With r2SCAN+U, we obtain for the (111) face of MgO6VY2 in P21/c, monoclinic (terminated by 3 O over O) an occupied surface-state energy referenced to the valence band top of 0.26 eV and a mean tensile surface stress (τ11 + τ22)/2 of 0.7 N/m.
Calculations on paired Bi-on-Mg and Mg-on-Bi antisites in Bi5La3Mg in P63/mcm, hexagonal (charge: 0) with r2SCAN+rVV10 yield a formation energy of a close antisite pair of 1.29 eV.